Calculated properties

crystal; symmetry; theory; sizes of the largest moments within atomic spheres (Mn) [μB]
monoclinic MnGaTeO6; C2/c; HSE06; 3.44